Computed values

1. Sc2Rh5CuSi2 in P4/mbm: DFT (r2SCAN) mean atomic volume 14.7 Å3/atom
2. V4AlC2Sb in P-6m2: DFT (r2SCAN) mean atomic volume 12.7 Å3/atom
3. CaSc2Co9 in R-3m: DFT (r2SCAN) mean atomic volume 13.7 Å3/atom
4. iridium iron silicide Ir2FeSi in P4/mmm, no. 123: DFT (r2SCAN) mean atomic volume 13.3 Å3/atom